Relaxed structures from a DFT study of Cu on Mg's site in MgZn3Se4 (P-43m)

They can include metastable forms and reference structures, such as a clean host or a free molecule. Learned potentials proposed many of the starting structures, and made any amorphous part.

A periodic cell (CuMg5Se24Zn18, charge -1), relaxed in r2SCAN:
48
Lattice="-5.7376 -5.7376 5.7376 -5.7376 5.7376 5.7376 -5.7376 0 -11.4751" pbc="T T T"
Zn -8.564 -0.036 -8.646
Se -7.219 1.483 -7.21
Zn -8.654 2.908 -5.774
Zn -8.65 -2.911 -5.722
Mg -5.749 0.011 -5.744
Se -10.075 -4.33 -4.342
Se -7.211 -1.478 -4.274
Se -10.011 1.478 -4.266
Zn -11.456 -2.913 -2.918
Zn -5.736 -2.867 -2.862
Zn -8.611 -0.005 -2.877
Zn -11.522 2.911 -2.909
Zn -2.811 0.028 -2.829
Se -7.214 -4.277 -1.481
Se -10.01 -1.478 -1.479
Se -4.26 -1.462 -1.471
Se -12.951 1.478 -1.484
Se -7.202 1.466 -1.47
Se -10.014 4.273 -1.471
Zn -8.605 -2.873 -0.004
Mg -11.488 0.005 -0.018
Mg -5.724 0.005 0.014
Zn -8.604 2.88 -0.004
Se -1.396 -1.389 1.393
Se -9.995 -4.277 1.475
Se -12.95 -1.463 1.466
Se -7.202 -1.479 1.473
Se -10.006 1.467 1.463
Se -4.258 1.48 1.476
Se -7.196 4.272 1.467
Zn -14.399 0.026 2.823
Zn -11.473 -2.866 2.855
Zn -5.753 -2.91 2.912
Zn -8.599 -0.004 2.871
Zn -5.689 2.908 2.902
Se -7.135 -4.328 4.335
Se -9.999 -1.477 4.268
Se -4.261 -1.466 4.262
Se -7.2 1.479 4.261
Cu -5.734 -5.725 5.732
Zn -8.558 -2.909 5.714
Mg -11.462 0.01 5.739
Mg -5.737 0 5.734
Zn -8.557 2.909 5.768
Se -7.208 -1.468 7.208
Se -9.992 1.483 7.205
Zn -8.644 -0.038 8.636
Se -10.075 -1.391 10.074

A periodic cell (CuMg5Se24Zn18, charge +3), relaxed in r2SCAN:
48
Lattice="-5.7376 -5.7376 5.7376 -5.7376 5.7376 5.7376 -5.7376 0 -11.4751" pbc="T T T"
Se -7.254 1.501 -7.185
Zn -8.628 -2.932 -5.781
Mg -5.785 0.008 -5.711
Zn -8.604 2.929 -5.704
Se -10.099 -4.407 -4.358
Se -12.927 -1.492 -4.275
Se -7.273 -1.52 -4.284
Se -10.011 1.521 -4.286
Zn -11.508 -2.94 -2.89
Zn -8.604 -0.008 -2.865
Zn -2.909 -0.049 -2.887
Zn -11.421 2.939 -2.895
Zn -5.731 2.862 -2.858
Se -7.221 -4.272 -1.492
Se -10.012 -1.521 -1.522
Se -4.307 -1.449 -1.462
Se -12.925 1.518 -1.539
Se -7.214 1.466 -1.475
Se -10.012 4.305 -1.456
Se -15.761 -1.3 -1.435
Mg -11.452 0.022 -0.06
Zn -8.609 -2.875 -0.004
Zn -8.604 2.864 -0.005
Mg -5.761 0.014 0.058
Se -1.448 -1.291 1.434
Se -9.993 -4.272 1.487
Se -7.203 -1.528 1.521
Se -12.906 -1.444 1.455
Se -9.99 1.468 1.471
Se -4.286 1.512 1.524
Se -7.196 4.305 1.454
Zn -5.7 -2.935 2.884
Zn -14.302 -0.05 2.88
Zn -8.607 -0.008 2.862
Zn -2.918 0.036 2.916
Zn -11.48 2.86 2.853
Zn -5.771 2.934 2.873
Se -9.944 -1.516 4.28
Se -4.285 -1.491 4.275
Se -7.193 1.524 4.275
Se -7.123 -4.403 4.361
Mg -11.427 0.012 5.707
Mg -5.738 0.003 5.737
Zn -8.59 2.934 5.691
Cu -5.732 5.648 5.728
Zn -8.582 -2.929 5.77
Se -9.955 1.509 7.181
Zn -8.553 0.032 8.546

A periodic cell (CuMg5Se24Zn18, charge +3, atomic moments summing to 1.5 μB), relaxed in r2SCAN:
48
Lattice="-5.7376 -5.7376 5.7376 -5.7376 5.7376 5.7376 -5.7376 0 -11.4751" pbc="T T T"
Zn -8.602 0.042 -8.608
Se -7.238 1.495 -7.188
Zn -8.612 -2.875 -5.781
Mg -5.769 0.004 -5.718
Zn -8.621 2.898 -5.701
Se -10.087 -4.346 -4.358
Se -7.247 -1.503 -4.268
Se -10.002 1.479 -4.274
Se -12.96 -1.465 -4.247
Zn -11.519 -2.894 -2.877
Zn -8.596 -0.014 -2.855
Zn -2.888 -0.038 -2.871
Zn -11.428 2.891 -2.89
Zn -5.733 2.86 -2.866
Se -7.224 -4.274 -1.499
Se -10.002 -1.515 -1.508
Se -4.288 -1.456 -1.458
Se -12.935 1.505 -1.506
Se -7.213 1.472 -1.474
Se -10.014 4.291 -1.469
Se -15.819 -1.363 -1.391
Mg -11.457 0.009 -0.051
Zn -8.605 -2.881 -0.005
Mg -5.756 0.008 0.046
Zn -8.604 2.866 -0.007
Se -1.397 -1.373 1.387
Se -9.987 -4.273 1.489
Se -12.922 -1.455 1.452
Se -7.207 -1.517 1.505
Se -9.995 1.473 1.466
Se -4.277 1.502 1.503
Se -7.197 4.292 1.465
Zn -8.614 -0.014 2.847
Zn -5.691 -2.896 2.868
Zn -14.323 -0.042 2.863
Zn -11.475 2.859 2.86
Zn -5.779 2.893 2.88
Se -4.251 -1.466 4.239
Se -9.964 -1.502 4.262
Se -7.205 1.477 4.266
Se -7.125 -4.347 4.354
Cu -5.739 -5.728 5.737
Mg -11.442 0.005 5.711
Mg -5.736 -0.016 5.736
Zn -8.588 2.891 5.693
Zn -8.598 -2.877 5.775
Se -9.972 1.49 7.186
Zn -8.598 0.044 8.599

A periodic cell (CuMg5Se24Zn18, atomic moments summing to 0.8 μB), relaxed in r2SCAN:
48
Lattice="-5.7376 -5.7376 5.7376 -5.7376 5.7376 5.7376 -5.7376 0 -11.4751" pbc="T T T"
Se -7.243 1.495 -7.188
Zn -8.638 -2.933 -5.746
Mg -5.771 0.002 -5.731
Zn -8.629 2.946 -5.74
Se -10.047 -4.39 -4.31
Se -12.931 -1.49 -4.277
Se -7.239 -1.504 -4.282
Se -10.008 1.506 -4.279
Zn -11.476 -2.94 -2.903
Zn -8.617 -0.007 -2.886
Zn -2.875 -0.009 -2.882
Zn -11.471 2.941 -2.905
Zn -5.732 2.862 -2.869
Se -7.2 -4.272 -1.47
Se -10.012 -1.502 -1.502
Se -4.293 -1.45 -1.478
Se -12.924 1.497 -1.512
Se -7.212 1.458 -1.475
Se -10.009 4.284 -1.454
Zn -8.605 -2.872 -0.003
Cu -17.205 0.003 -0.005
Mg -11.463 0.007 -0.035
Mg -5.75 0.003 0.031
Zn -8.603 2.864 -0.004
Se -1.428 -1.324 1.425
Se -7.201 4.285 1.448
Se -10.012 -4.273 1.462
Se -12.918 -1.452 1.47
Se -7.198 -1.506 1.501
Se -9.995 1.459 1.467
Se -4.287 1.496 1.501
Zn -5.734 -2.946 2.899
Zn -14.334 -0.011 2.874
Zn -8.594 -0.006 2.88
Zn -2.886 0.006 2.884
Zn -11.477 2.86 2.861
Zn -5.736 2.938 2.895
Se -7.169 -4.393 4.314
Se -9.975 -1.498 4.276
Se -4.281 -1.493 4.272
Se -7.201 1.504 4.275
Zn -8.573 -2.928 5.736
Mg -11.441 0.007 5.726
Mg -5.736 0.011 5.736
Zn -8.575 2.953 5.727
Se -9.962 1.501 7.181
Zn -8.59 0.001 8.585
Se -10.041 -1.338 10.041

A periodic cell (CuMg5Se24Zn18, charge +2, atomic moments summing to 2.2 μB), relaxed in r2SCAN:
48
Lattice="-5.7376 -5.7376 5.7376 -5.7376 5.7376 5.7376 -5.7376 0 -11.4751" pbc="T T T"
Zn -8.594 0.041 -8.611
Se -7.228 1.493 -7.187
Zn -8.611 -2.874 -5.777
Mg -5.757 -0.001 -5.711
Zn -8.625 2.897 -5.699
Se -10.078 -4.345 -4.35
Se -7.242 -1.501 -4.269
Se -10.004 1.472 -4.272
Se -12.96 -1.463 -4.249
Zn -11.511 -2.885 -2.879
Zn -8.599 -0.01 -2.859
Zn -2.879 -0.029 -2.866
Zn -11.427 2.894 -2.89
Zn -5.735 2.858 -2.864
Se -7.22 -4.274 -1.497
Se -10 -1.512 -1.504
Se -4.286 -1.457 -1.462
Se -12.932 1.498 -1.504
Se -7.208 1.468 -1.47
Se -10.011 4.29 -1.467
Se -15.816 -1.369 -1.392
Zn -8.604 -2.883 -0.005
Mg -11.453 0.002 -0.04
Mg -5.758 0.001 0.034
Zn -8.604 2.861 -0.006
Se -1.397 -1.377 1.389
Se -9.99 -4.272 1.488
Se -12.923 -1.457 1.454
Se -7.208 -1.514 1.499
Se -9.998 1.469 1.462
Se -4.28 1.497 1.501
Se -7.2 4.291 1.462
Zn -5.698 -2.887 2.871
Zn -14.329 -0.034 2.858
Zn -8.612 -0.012 2.851
Zn -11.474 2.857 2.856
Zn -5.781 2.896 2.884
Se -4.249 -1.464 4.241
Se -7.133 -4.344 4.346
Se -9.969 -1.501 4.263
Se -7.205 1.471 4.264
Cu -5.738 -5.722 5.736
Mg -11.453 -0.001 5.705
Mg -5.735 -0.004 5.734
Zn -8.585 2.893 5.691
Zn -8.601 -2.875 5.773
Se -9.981 1.49 7.183
Zn -8.609 0.042 8.603

A periodic cell (CuMg11Se48Zn36, charge -1), relaxed in r2SCAN:
96
Lattice="5.7376 11.4751 5.7376 5.7376 5.7376 -11.4751 -5.7376 11.4751 -5.7376" pbc="T T T"
Se 1.398 18.619 -15.812
Zn 2.82 17.254 -14.384
Se 1.468 15.748 -12.952
Zn 2.857 14.35 -11.485
Mg -0.002 17.21 -11.486
Zn 2.866 20.085 -11.485
Se 4.274 10.001 -10.007
Se 1.464 12.944 -10.006
Se -1.471 15.746 -10.009
Se 4.271 15.745 -10.008
Se 1.466 18.683 -10.009
Se 4.265 21.483 -10.008
Zn 5.706 25.862 -8.651
Zn 5.771 8.566 -8.647
Zn 2.873 11.462 -8.619
Zn -0.016 14.334 -8.599
Zn 5.754 14.362 -8.594
Zn 2.865 17.209 -8.611
Zn 5.741 20.086 -8.607
Zn 2.866 22.954 -8.608
Se 4.274 7.206 -7.212
Se 1.464 10.009 -7.207
Se 7.207 10.002 -7.217
Se -1.476 12.943 -7.199
Se 4.273 12.942 -7.212
Se 1.462 15.746 -7.204
Se 7.22 15.756 -7.202
Se 4.269 18.678 -7.209
Se 1.467 21.476 -7.207
Se 7.215 21.472 -7.201
Se 4.273 24.423 -7.214
Zn 2.874 8.597 -5.753
Zn 8.654 20.036 -5.765
Mg -0.014 11.472 -5.736
Mg 5.751 11.477 -5.743
Zn -2.911 14.303 -5.703
Zn 2.87 14.338 -5.744
Zn 8.661 14.402 -5.706
Mg -0.006 17.213 -5.724
Mg 5.749 17.214 -5.734
Zn 2.868 20.074 -5.728
Mg 5.733 22.942 -5.74
Se 1.469 7.206 -4.272
Se -1.481 10.013 -4.265
Se 4.271 10.009 -4.276
Se 1.465 12.945 -4.271
Se 7.219 12.954 -4.28
Se -1.48 15.739 -4.268
Se 4.269 15.739 -4.271
Se 10.085 15.82 -4.339
Se 1.46 18.691 -4.258
Se 7.217 18.678 -4.269
Se 4.259 21.483 -4.258
Zn 2.856 5.725 -2.862
Zn -0.012 8.613 -2.881
Zn 5.731 8.6 -2.868
Zn 2.864 11.472 -2.872
Zn -0.01 14.347 -2.87
Zn 5.749 14.337 -2.872
Zn -2.858 17.218 -2.858
Zn 2.868 17.217 -2.872
Zn 8.657 17.179 -2.913
Zn 5.737 20.068 -2.877
Zn 0.034 20.138 -2.817
Zn 2.824 22.916 -2.818
Se 1.467 4.263 -1.462
Se -1.47 7.206 -1.469
Se 4.264 7.205 -1.464
Se 1.466 10.007 -1.467
Se -1.475 12.944 -1.474
Se 4.268 12.941 -1.47
Se 1.469 15.745 -1.473
Se 7.217 15.746 -1.478
Se -1.463 18.695 -1.465
Se 4.26 18.687 -1.464
Se 1.399 21.556 -1.39
Cu 0.005 0.009 0.004
Mg 0.001 5.733 0.002
Zn 2.88 8.624 0.015
Mg 0.002 11.487 0.002
Mg 5.743 11.477 0.01
Zn 2.87 14.349 0.003
Zn 8.597 14.331 0
Mg 0 17.223 -0.001
Mg 5.735 17.206 -0.004
Zn 2.824 20.125 -0.028
Se 1.47 7.211 1.47
Se 4.274 10.018 1.48
Se 1.477 12.946 1.476
Se 7.206 12.941 1.479
Se 4.275 15.735 1.478
Se 1.465 18.687 1.467
Zn 2.918 11.517 2.914
Zn 5.71 14.298 2.916
Zn 2.859 17.209 2.86
Se 4.344 12.876 4.344

A periodic cell (CuMg11Se48Zn36, charge +1, atomic moments summing to 1.5 μB), relaxed in r2SCAN:
96
Lattice="5.7376 11.4751 5.7376 5.7376 5.7376 -11.4751 -5.7376 11.4751 -5.7376" pbc="T T T"
Se 1.41 18.58 -15.8
Zn 0.031 14.397 -14.365
Zn 2.876 11.478 -14.334
Se 1.478 15.757 -12.926
Mg -0.014 11.496 -11.471
Mg 5.735 11.487 -11.474
Zn 2.881 14.357 -11.457
Mg 0.001 17.225 -11.463
Zn 2.86 20.09 -11.48
Mg 5.733 22.969 -11.477
Se 4.273 9.998 -10.017
Se 1.464 12.956 -10
Se -1.474 15.755 -9.996
Se 4.268 15.768 -9.993
Se 1.463 18.698 -10.001
Se 4.259 21.498 -10.015
Se 7.212 24.423 -9.999
Zn 2.893 5.795 -8.627
Zn -0.013 8.642 -8.594
Zn 5.727 8.584 -8.632
Zn -2.89 11.533 -8.573
Zn 2.869 11.484 -8.614
Zn 8.588 11.486 -8.62
Zn 0.013 14.38 -8.598
Zn 5.73 14.356 -8.609
Zn 2.866 17.24 -8.595
Zn 8.603 17.256 -8.599
Zn 5.722 20.101 -8.608
Zn 2.872 22.98 -8.617
Se 4.275 7.224 -7.196
Se 1.479 10.017 -7.208
Se 7.2 9.994 -7.237
Se -1.457 12.962 -7.194
Se 4.268 12.954 -7.211
Se 1.464 15.777 -7.188
Se 7.207 15.775 -7.211
Se 4.253 18.716 -7.19
Se 1.464 21.513 -7.219
Se 7.206 21.484 -7.197
Se 4.279 24.459 -7.228
Se 10.061 18.614 -7.139
Mg 5.757 11.495 -5.756
Zn 8.643 14.412 -5.759
Zn 2.875 2.902 -5.749
Mg 0.004 5.753 -5.745
Zn -2.883 8.649 -5.705
Zn 2.87 8.637 -5.721
Mg 0.013 11.487 -5.731
Zn -2.895 14.323 -5.743
Zn 2.863 14.36 -5.742
Mg -0.016 17.236 -5.711
Mg 5.724 17.235 -5.742
Zn 2.842 20.114 -5.731
Zn 8.608 20.071 -5.745
Se 1.475 7.214 -4.267
Se -1.449 10.017 -4.257
Se 4.283 10.037 -4.273
Se 1.474 12.961 -4.268
Se 7.236 12.992 -4.295
Se -1.499 15.733 -4.27
Se 4.254 15.774 -4.272
Se 10.098 15.851 -4.332
Se 7.194 18.704 -4.269
Se 1.446 18.732 -4.234
Se 4.234 21.512 -4.241
Zn 2.863 5.745 -2.861
Zn 0.02 8.62 -2.853
Zn 5.729 8.622 -2.87
Zn -2.871 11.473 -2.873
Zn 2.882 11.502 -2.867
Zn -0.002 14.356 -2.873
Zn 5.739 14.371 -2.896
Zn 2.86 17.243 -2.863
Zn -0.022 20.149 -2.829
Se 1.456 4.261 -1.459
Se -1.463 7.22 -1.462
Se 4.265 7.218 -1.462
Se 1.484 10.03 -1.465
Se -1.477 12.955 -1.478
Se 4.286 12.976 -1.479
Se 1.463 15.763 -1.473
Se 7.228 15.771 -1.503
Se -1.476 18.698 -1.475
Se 4.252 18.717 -1.455
Se 1.41 21.583 -1.369
Cu -0.011 0.052 -0.012
Zn 2.875 8.627 0.004
Mg 0.001 11.493 0.002
Mg 5.735 11.497 -0.007
Zn 2.87 14.364 -0.01
Se 1.466 7.228 1.465
Se 4.265 10.044 1.48
Se 1.468 12.975 1.47
Se 7.204 12.967 1.465
Se 4.278 15.743 1.477
Zn 5.726 14.327 2.885

A periodic cell (CuMg11Se48Zn36, atomic moments summing to 0.8 μB), relaxed in r2SCAN:
96
Lattice="5.7376 11.4751 5.7376 5.7376 5.7376 -11.4751 -5.7376 11.4751 -5.7376" pbc="T T T"
Se 1.418 18.565 -15.787
Zn 0.009 14.426 -14.374
Se 1.484 15.761 -12.93
Mg 5.738 11.461 -11.473
Zn 2.868 14.341 -11.471
Mg 0.001 17.219 -11.466
Zn 2.869 20.092 -11.476
Se 4.277 9.974 -10.014
Se 1.474 12.938 -10.002
Se -1.465 15.741 -10.002
Se 4.265 15.751 -10.009
Se 1.469 18.693 -10.007
Se 4.271 21.504 -10.014
Zn 2.868 5.75 -8.605
Zn 5.742 8.545 -8.637
Zn -0.016 8.62 -8.6
Zn -2.868 11.48 -8.606
Zn 2.879 11.452 -8.616
Zn 8.605 11.484 -8.605
Zn 0.012 14.347 -8.603
Zn 5.726 14.344 -8.61
Zn 2.869 17.223 -8.609
Zn 5.733 20.096 -8.609
Zn 2.875 22.976 -8.615
Se 4.263 7.21 -7.192
Se 1.472 10.006 -7.2
Se 7.208 9.985 -7.233
Se -1.461 12.945 -7.209
Se 4.266 12.94 -7.209
Se 1.471 15.762 -7.2
Se 7.197 15.76 -7.222
Se 10.057 18.579 -7.152
Se 4.26 18.698 -7.205
Se 1.467 21.504 -7.22
Se 7.229 21.466 -7.21
Se 4.284 24.463 -7.238
Zn 2.872 2.881 -5.751
Mg 5.747 22.958 -5.763
Zn 2.87 8.613 -5.723
Zn -2.894 8.689 -5.735
Mg 0.009 11.483 -5.734
Mg 5.763 11.483 -5.748
Zn -2.903 14.285 -5.731
Zn 2.871 14.349 -5.74
Zn 8.64 14.419 -5.747
Mg -0.011 17.216 -5.714
Mg 5.733 17.229 -5.74
Zn 8.632 20.028 -5.747
Zn 2.854 20.098 -5.74
Se 1.473 7.202 -4.262
Se -1.455 10.022 -4.253
Se 4.277 10.027 -4.265
Se 1.47 12.958 -4.268
Se 7.233 12.988 -4.284
Se -1.499 15.722 -4.264
Se 4.258 15.768 -4.271
Se 10.058 15.869 -4.316
Se 7.194 18.691 -4.255
Se 4.266 21.497 -4.279
Se 1.453 18.72 -4.246
Zn -2.872 5.748 -2.873
Zn 2.857 5.714 -2.859
Zn 0.006 8.606 -2.867
Zn 5.734 8.609 -2.869
Zn -2.864 11.48 -2.865
Zn 2.866 11.487 -2.868
Zn 0 14.354 -2.866
Zn 5.735 14.36 -2.883
Zn 2.864 17.24 -2.862
Zn 0.002 20.158 -2.838
Se 1.46 4.235 -1.458
Se -1.462 7.211 -1.463
Se 4.266 7.2 -1.472
Se 1.469 10.014 -1.47
Se -1.469 12.957 -1.467
Se 4.273 12.959 -1.476
Se 1.463 15.768 -1.468
Se 7.201 15.758 -1.475
Se -1.464 18.715 -1.471
Se 4.245 18.718 -1.45
Se 1.423 21.601 -1.416
Cu 0.002 0.007 0
Zn 2.866 8.607 -0.009
Mg 0.001 11.487 0.001
Mg 5.735 11.487 -0.005
Zn 2.867 14.359 -0.006
Mg 0.004 17.25 0.003
Mg 5.717 17.217 0.012
Se 1.464 7.215 1.464
Se 4.254 10.022 1.46
Se 7.218 12.949 1.459
Se 1.468 12.961 1.466
Se 4.265 15.725 1.493
Se 1.47 18.722 1.467
Zn 2.87 11.492 2.869
Zn 5.73 14.285 2.897

A periodic cell (CuMg5Se24Zn18, charge +2, net moment 3 μB), relaxed in HSE06:
48
Lattice="-5.7376 -5.7376 5.7376 -5.7376 5.7376 5.7376 -5.7376 0 -11.4751" pbc="T T T"
Zn -8.606 0.057 -8.603
Se -7.227 1.495 -7.18
Zn -8.597 -2.868 -5.785
Mg -5.756 0.003 -5.705
Zn -8.617 2.892 -5.68
Se -10.075 -4.349 -4.351
Se -12.959 -1.461 -4.252
Se -7.232 -1.499 -4.275
Se -10.007 1.459 -4.276
Zn -11.516 -2.877 -2.869
Zn -2.883 -0.051 -2.874
Zn -8.593 -0.011 -2.86
Zn -11.404 2.897 -2.886
Zn -5.736 2.851 -2.861
Se -7.219 -4.282 -1.5
Se -9.999 -1.51 -1.495
Se -4.304 -1.451 -1.458
Se -12.921 1.504 -1.508
Se -7.206 1.461 -1.461
Se -15.812 -1.367 -1.393
Se -10.018 4.3 -1.449
Zn -8.604 -2.895 -0.004
Mg -11.45 0.005 -0.04
Mg -5.761 0.005 0.035
Zn -8.605 2.862 -0.005
Se -1.407 -1.376 1.394
Se -7.193 4.3 1.445
Se -9.989 -4.281 1.491
Se -12.908 -1.451 1.452
Se -7.208 -1.512 1.488
Se -10.001 1.46 1.456
Se -4.289 1.504 1.502
Zn -5.693 -2.877 2.861
Zn -14.326 -0.053 2.868
Zn -8.614 -0.014 2.852
Zn -11.473 2.852 2.853
Zn -5.804 2.898 2.879
Se -4.251 -1.463 4.246
Se -7.134 -4.349 4.343
Se -9.979 -1.499 4.267
Se -7.203 1.459 4.268
Cu -5.74 -5.727 5.739
Mg -11.454 0.002 5.7
Mg -5.736 -0.004 5.734
Zn -8.593 2.892 5.67
Zn -8.612 -2.868 5.778
Se -9.984 1.495 7.175
Zn -8.601 0.058 8.594

A periodic cell (CuMg5Se24Zn18, charge +1, net moment 2 μB), relaxed in HSE06:
48
Lattice="-5.7376 -5.7376 5.7376 -5.7376 5.7376 5.7376 -5.7376 0 -11.4751" pbc="T T T"
Se -7.223 1.484 -7.176
Zn -8.623 -2.897 -5.784
Mg -5.755 0.002 -5.707
Zn -8.612 2.913 -5.716
Se -10.1 -4.365 -4.368
Se -12.926 -1.464 -4.284
Se -7.246 -1.501 -4.287
Se -10.011 1.493 -4.28
Zn -11.516 -2.907 -2.888
Zn -8.611 -0.003 -2.875
Zn -2.865 -0.042 -2.855
Zn -11.443 2.929 -2.901
Zn -5.731 2.863 -2.856
Se -7.226 -4.279 -1.504
Se -10.013 -1.51 -1.502
Se -4.305 -1.454 -1.461
Se -12.921 1.503 -1.518
Se -7.206 1.456 -1.464
Se -10.018 4.296 -1.452
Se -15.748 -1.342 -1.437
Zn -8.606 -2.881 -0.003
Mg -11.457 0.009 -0.045
Mg -5.756 0.003 0.039
Zn -8.602 2.868 -0.004
Se -1.456 -1.323 1.429
Se -7.188 4.298 1.45
Se -9.987 -4.281 1.497
Se -12.907 -1.452 1.452
Se -7.198 -1.517 1.503
Se -10 1.457 1.457
Se -4.293 1.497 1.503
Zn -14.345 -0.044 2.849
Zn -11.478 2.861 2.848
Zn -5.696 -2.912 2.889
Zn -8.599 -0.004 2.869
Zn -2.9 0.036 2.901
Zn -5.757 2.924 2.888
Se -9.972 -1.492 4.282
Se -4.283 -1.463 4.276
Se -7.196 1.493 4.272
Se -7.127 -4.364 4.378
Mg -11.456 0.01 5.704
Mg -5.736 0.025 5.735
Zn -8.59 2.918 5.702
Cu -5.727 5.626 5.722
Zn -8.595 -2.891 5.776
Se -9.978 1.491 7.176
Zn -8.571 0.025 8.567

A periodic cell (CuMg5Se24Zn18, net moment 1 μB), relaxed in HSE06:
48
Lattice="-5.7376 -5.7376 5.7376 -5.7376 5.7376 5.7376 -5.7376 0 -11.4751" pbc="T T T"
Se -7.237 1.492 -7.184
Zn -8.639 -2.936 -5.745
Mg -5.772 0.001 -5.733
Zn -8.635 2.942 -5.743
Se -10.049 -4.399 -4.305
Se -7.239 -1.497 -4.289
Se -10.015 1.496 -4.287
Zn -11.474 -2.934 -2.9
Zn -8.618 -0.001 -2.886
Zn -2.882 -0.015 -2.888
Zn -11.469 2.94 -2.908
Zn -5.73 2.866 -2.867
Se -7.191 -4.276 -1.462
Se -10.015 -1.493 -1.497
Se -4.295 -1.452 -1.47
Se -12.917 1.495 -1.509
Se -7.205 1.454 -1.47
Se -10.012 4.287 -1.45
Zn -8.606 -2.87 -0.004
Mg -11.463 0.006 -0.035
Mg -5.75 0.001 0.03
Zn -8.603 2.863 -0.004
Se -1.436 -1.319 1.433
Se -7.196 4.286 1.445
Se -10.018 -4.276 1.457
Se -12.917 -1.452 1.462
Se -7.198 -1.498 1.495
Se -10.002 1.456 1.464
Se -4.297 1.491 1.496
Zn -5.735 -2.936 2.898
Zn -14.327 -0.014 2.88
Zn -8.593 -0.001 2.881
Zn -2.898 0.016 2.893
Zn -11.48 2.864 2.858
Zn -5.733 2.939 2.898
Se -7.17 -4.398 4.306
Se -9.975 -1.494 4.283
Se -4.286 -1.488 4.283
Se -7.192 1.498 4.277
Zn -8.574 -2.933 5.738
Mg -11.437 0.005 5.73
Mg -5.737 0.011 5.735
Zn -8.571 2.945 5.728
Se -7.184 -1.491 7.185
Se -9.967 1.497 7.181
Zn -8.575 0.007 8.574
Se -10.033 -1.328 10.033
Cu -11.473 -0.001 11.471

A periodic cell (CuMg5Se24Zn18, charge -1), relaxed in HSE06:
48
Lattice="-5.7376 -5.7376 5.7376 -5.7376 5.7376 5.7376 -5.7376 0 -11.4751" pbc="T T T"
Zn -8.566 -0.033 -8.644
Se -7.207 1.472 -7.208
Zn -8.645 2.903 -5.782
Zn -8.652 -2.91 -5.72
Mg -5.747 0.005 -5.745
Se -10.069 -4.329 -4.33
Se -7.211 -1.471 -4.281
Se -10.01 1.477 -4.275
Zn -11.458 -2.909 -2.916
Zn -5.735 -2.859 -2.865
Zn -8.613 -0.001 -2.877
Zn -11.518 2.903 -2.909
Zn -2.824 0.028 -2.832
Se -7.205 -4.275 -1.473
Se -10.018 -1.471 -1.473
Se -4.262 -1.463 -1.463
Se -12.946 1.474 -1.475
Se -7.2 1.466 -1.465
Se -10.016 4.276 -1.475
Zn -8.604 -2.865 -0.003
Mg -11.489 0.002 -0.014
Mg -5.722 0.003 0.009
Zn -8.605 2.886 -0.004
Se -1.401 -1.399 1.401
Se -10.006 -4.275 1.466
Se -12.949 -1.465 1.458
Se -7.192 -1.471 1.469
Se -10.011 1.466 1.458
Se -4.263 1.473 1.469
Se -7.195 4.276 1.469
Zn -14.386 0.027 2.826
Zn -11.473 -2.859 2.859
Zn -5.75 -2.909 2.909
Zn -8.598 -0.001 2.87
Zn -5.692 2.902 2.901
Se -7.14 -4.329 4.324
Se -10 -1.469 4.276
Se -4.266 -1.46 4.266
Se -7.199 1.475 4.269
Cu -5.734 -5.729 5.732
Zn -8.558 -2.91 5.712
Mg -11.465 0.006 5.741
Mg -5.736 0.001 5.736
Zn -8.564 2.904 5.774
Se -7.208 -1.461 7.202
Se -10.001 1.472 7.201
Zn -8.642 -0.033 8.637
Se -10.07 -1.4 10.066

A periodic cell (CuMg5Se24Zn18, charge +3), relaxed in HSE06 with forces of up to 0.12 eV/Å left:
48
Lattice="-5.7376 -5.7376 5.7376 -5.7376 5.7376 5.7376 -5.7376 0 -11.4751" pbc="T T T"
Zn -8.674 0.047 -8.537
Se -7.251 1.504 -7.177
Zn -8.627 -2.926 -5.789
Mg -5.791 0.006 -5.712
Zn -8.608 2.934 -5.699
Se -10.092 -4.425 -4.356
Se -12.912 -1.49 -4.294
Se -7.267 -1.521 -4.291
Se -10.013 1.517 -4.288
Zn -11.513 -2.938 -2.893
Zn -2.912 -0.061 -2.899
Zn -8.605 -0.013 -2.87
Zn -11.419 2.942 -2.897
Zn -5.728 2.866 -2.854
Se -7.215 -4.276 -1.49
Se -10.012 -1.525 -1.517
Se -4.315 -1.441 -1.459
Se -12.923 1.518 -1.539
Se -7.212 1.461 -1.473
Se -15.75 -1.271 -1.448
Se -10.02 4.306 -1.443
Mg -11.452 0.023 -0.066
Zn -8.608 -2.881 -0.003
Zn -8.603 2.867 -0.003
Mg -5.763 0.015 0.061
Se -1.461 -1.263 1.443
Se -7.185 4.311 1.443
Se -10.001 -4.279 1.483
Se -7.199 -1.529 1.517
Se -12.897 -1.438 1.451
Se -9.995 1.461 1.467
Se -4.293 1.512 1.525
Zn -5.697 -2.939 2.887
Zn -14.3 -0.063 2.893
Zn -8.605 -0.012 2.865
Zn -11.48 2.864 2.851
Zn -5.78 2.935 2.878
Se -9.951 -1.509 4.288
Se -4.3 -1.487 4.284
Se -7.191 1.515 4.28
Se -7.13 -4.427 4.362
Mg -11.421 0.016 5.708
Mg -5.737 0.007 5.737
Zn -8.588 2.939 5.684
Cu -5.73 5.621 5.728
Zn -8.586 -2.926 5.775
Se -9.95 1.508 7.178
Zn -8.53 0.036 8.527
